Q: What does r2SCAN give for Cu2HgSnSTe2Se [Cm, No. 8]?
A: The volume is 27 Å³/atom.